At the r²SCAN+SOC level, a tetragonal GaPt3(101) slab in I4/mcm (9.0 Å thick film) shows a density of states N(E) averaged over approximately E_F ± 0.2 eV of 0.689 states/eV per atom.
According to HSE06 hybrid DFT, a neutral vacant sulfur site (4-fold site) in monoclinic AuKS3 in C2/c (30-atom supercell, referenced to the pure elements) (remark: doubtful: it includes the strain energy of another functional's geometry) has a ΔE_f of 0.29 eV.
According to rev-vdW-DF2, a substitutional phosphorus impurity at the sulfur site (next to 3 Hf) in trigonal TaHfS2Se2 in P3m1 (1 of 8 replaced) has a density of states N(E) averaged over approximately E_F ± 0.4 eV of 0.373 states/eV per atom.
According to PBEsol+SOC, B2 zirconium cobalt in Pm-3m (remark: not the ground state) has a density of states N(E) averaged over approximately E_F ± 0.2 eV of 1.182 states/eV per atom, a maximum local spin moment of 0.747 μB and a maximum absolute site-resolved orbital moment m_orb of 0.043 μB.
According to HSE06 hybrid DFT, Ag2MnCr2S6 in C2/m has a volume of 20.9 Å³ per atom.
At the r²SCAN+D3(BJ)-ATM level, a tetragonal GaInAg2Te4(100) slab in I-42m (15.7 Å thick film) shows an ionization potential (IP) of 4.75 eV.
At the r²SCAN+rVV10 level, a substitutional niobium impurity at the platinum site in rhombohedral PtBa4O6 in R-3c (1 of 4 replaced) shows a total spin moment per cell of 1 μB and a maximum local spin moment of 0.254 μB.
At the GGA-PBEsol level, a substitutional gallium impurity at the tin site (site 1 of 2) in tetragonal Sn6Ru4Ca in I-42m (1 of 18 replaced) shows a ΔE_sub of 0.57 eV.